Formula & Symmetry & Case & Method & Remark & Substitution energy [eV] \\
\hline
chalcopyrite magnesium silicon phosphide & - & niobium-on-magnesium substitution, on 1 of 10 sublattice sites & vdW-DF-cx & doubtful: it includes the strain energy of another functional's geometry & 2.5 \\
Sc3Zr5N8 & R-3m & oxygen-on-nitrogen substitution (next to 3 Sc and 3 Zr), on 1 of 16 sublattice sites & PBEsol & - & -1.8 \\
CaLa2Se4 & P2/m & silver-on-calcium substitution, on 1 of 4 sublattice sites & r²SCAN & - & 5.3 \\
Cu3SbSe4 & Pmn21 & bismuth-on-selenium substitution (site 1 of 3), on 1 of 16 sublattice sites & HSE06 & doubtful: it includes the strain energy of another functional's geometry & 2.0 \\
SnGeSe3 & P-31m & Bi substituting for Sn, 1 in 6 & r²SCAN & doubtful: it includes the strain energy of another functional's geometry & -0.3 \\
skippenite (Bi2Se2Te) & - & sulfur-on-selenium substitution, on 1 of 14 sublattice sites & rVV10 & - & -0.1 \\
Nb3Al2C & P4132 & gallium-on-aluminum substitution, on 1 of 8 sublattice sites & PET-OMAD-S (machine-learned potential) & - & 0.0 \\
Nb4WC2N3 & P-6m2 & bismuth-on-tungsten substitution, on 1 of 4 sublattice sites & HSE06 & - & 7.0 \\
Z-phase NbCrN & - & selenium-on-nitrogen substitution, on 1 of 8 sublattice sites & vdW-DF3-opt1 & doubtful: it includes the strain energy of another functional's geometry & 5.0 \\
famatinite (Cu3SbS4) & - & zirconium-on-antimony substitution, on 1 of 4 sublattice sites & r²SCAN & - & -4.0 \\
LiMnPO5 & P-1 & Ge substituting for P, 1 in 4 & PBEsol & - & 3.7 \\
Ta3MoS6Se2 & Imm2 & nitrogen-on-sulfur substitution (site 2 of 3), on 1 of 12 sublattice sites & HSE06+D3(BJ) & - & 1.6 \\
MgMnPt2 & P4/mmm & iron-on-manganese substitution, on 1 of 8 sublattice sites & PET-OMat-S (machine-learned potential) & not the ground state & 0.6 \\
2H-gallium phosphide & - & boron-on-gallium substitution, on 1 of 18 sublattice sites & HSE06 & doubtful: it includes the strain energy of another functional's geometry & 1.3 \\
YNi3Cu2 & P6/mmm & Co substituting for Cu, 1 in 12 & r²SCAN & - & 0.4 \\
α-PbO2-type magnesium fluoride & - & bismuth-on-magnesium substitution, on 1 of 8 sublattice sites & optPBE-vdW & doubtful: it includes the strain energy of another functional's geometry & 7.2 \\
MgLaCuGa2 & I-4m2 & gold-on-magnesium substitution, on 1 of 5 sublattice sites & r²SCAN & - & -0.7 \\
ordered Sc3In0.5Ga0.5 & P4/mmm & niobium-on-scandium substitution (next to 4 In and 8 Sc), on 1 of 24 sublattice sites & PET-MAD-S 1.6 (machine-learned potential) & - & 0.7 \\
Ag2Cu & P3m1 & Au substituting for Ag (site 6 of 6), 1 in 24 & r²SCAN & - & -0.3 \\
InGaAlP3 & Pm & Si substituting for Ga (site 1 of 2), 1 in 4 & PET-OMat-S (machine-learned potential) & - & 1.0 \\
SrBi2O6 & P-31m & yttrium-on-strontium substitution, on 1 of 6 sublattice sites & MACE-MPA-0 (machine-learned potential) & - & -2.1 \\
HfOsP & P31m & sulfur-on-phosphorus substitution (next to 6 Hf and 3 Os), on 1 of 9 sublattice sites & MACE-MPA-0 (machine-learned potential) & - & 1.0 \\
Zr2Fe2In & P4/mbm & tantalum-on-zirconium substitution, on 1 of 12 sublattice sites & PBEsol & - & 0.7 \\
Ac2FeN3 & Immm & phosphorus-on-nitrogen substitution (next to 2 Fe), on 1 of 18 sublattice sites & MACE-MPA-0 (machine-learned potential) & - & 1.0 \\
ordered In0.5Al0.5As0.5Sb0.5 & R3m & tin-on-antimony substitution (next to 1 Al and 3 In), on 1 of 8 sublattice sites & PBEsol & - & 0.5 \\
NbFeB4 & P6/mmm & ruthenium-on-iron substitution, on 1 of 4 sublattice sites & AM05 & - & 1.0 \\
Pt2Al3 & P-3m1 & Ga substituting for Al (6-fold site), 1 in 27 & LDA & doubtful: it includes the strain energy of another functional's geometry & 0.7 \\
TiGaAl & I41/amd & manganese-on-titanium substitution, on 1 of 8 sublattice sites & LDA & doubtful: it includes the strain energy of another functional's geometry & 1.6 \\
Sc3Zn2In & P4/mmm & niobium-on-scandium substitution (8-fold site), on 1 of 12 sublattice sites & PBEsol & - & 1.0 \\
V8Rh & I4/mmm & Fe substituting for V (next to 8 V), 1 in 24 & r²SCAN & - & -0.1 \\
Cd7S6Se & P1 & zinc-on-cadmium substitution (site 4 of 7), on 1 of 14 sublattice sites & PBEsol & - & -0.3 \\
Mg2Ir5ZnB2 & P4/mbm & Pd substituting for Ir (14-fold site), 1 in 20 & PET-OMat-S (machine-learned potential) & - & -0.4 \\